Simulation summary

beta-silicon nitride
functional: PBE+D3
theoretical bandgap: 4.32 eV
experiment: Si3N4 (amorphous): band gap = 5.0 eV (298 K)

lead zirconium oxide (PbZrO3) (Amm2, #38), +3.38% shear strain between [001] and [010]
functional: HSE06@PBE
theoretical bandgap: 3.56 eV